[the RPA on formation and cohesion (on PBEsol's orbitals)] NaZnSb in P4/nmm: RPA cohesive energy = 1.99 eV per atom, RPA formation energy = -0.40 eV per atom
[the RPA on formation and cohesion (on PBEsol's orbitals)] Ge3 Pd1 Sr1 in I4mm, tetragonal: RPA cohesive energy = 3.75 eV per atom, RPA formation energy = -0.54 eV per atom